Computed values

* Mn2Pd3Sn (#164): PBE formation enthalpy -0.31 eV/atom